Calculated properties

formula, space group, case, functional, remark, result
RuCo3Ni2, "Amm2, #38", -, HSE06, -, electronic DOS in a window of about ±0.2 eV centered on the Fermi energy 0.368 states/eV per atom; spin polarisation of the electronic states near the Fermi level -16.92 %; largest local spin magnetic moment μ_spin 2.172 Bohr magnetons
Nb2MoNi, "P4/mmm, #123", -, OFR2, -, electronic DOS in a window of about ±0.2 eV centered on the Fermi energy 0.969 states/eV per atom; average band velocity magnitude at EF 3.169 10⁵ m/s
Mg5Pd4Ni, "P4/mmm, #123", -, PBEsol, doubtful, electronic DOS in a window of about ±0.2 eV centered on the Fermi energy 0.306 states/eV per atom
YRh2InGe, "P4/nmm, #129", -, SCAN, -, electronic DOS in a window of about ±0.2 eV centered on the Fermi energy 0.506 states/eV per atom
ScAuSn, P-6m2, -, HSE06, -, electronic DOS in a window of about ±0.2 eV centered on the Fermi energy 0.374 states/eV per atom; average band velocity magnitude at EF 6.735 10⁵ m/s
Ta2NiSi2, "P4/mbm, #127", -, TM, -, electronic DOS in a window of about ±0.2 eV centered on the Fermi energy 0.557 states/eV per atom
HfZrSi2As2, P4mm, -, r2SCAN, -, electronic DOS in a window of about ±0.2 eV centered on the Fermi energy 0.316 states/eV per atom
ScIrNiGe2, I-4m2, -, r2SCAN, -, electronic DOS in a window of about ±0.2 eV centered on the Fermi energy 0.640 states/eV per atom
CuAl2-type Mo2B, -, -1.5% equibiaxial strain in (100), r2SCAN, "doubtful: the k-mesh, or the interpolation on it, may be too coarse", electronic DOS in a window of about ±0.2 eV centered on the Fermi energy 0.651 states/eV per atom
Hf3Al5, Pmmm, on the lattice of Hf3Ga5, OFR2, -, electronic DOS in a window of about ±0.2 eV centered on the Fermi energy 0.477 states/eV per atom
LiNa2F6, P321, -, PBEsol+D3(BJ), -, electronic DOS in a window of about ±0.2 eV centered on the Fermi energy 1.771 states/eV per atom
ZrVSb, "I4/mmm, #139", -, rSCAN, -, electronic DOS in a window of about ±0.2 eV centered on the Fermi energy 0.577 states/eV per atom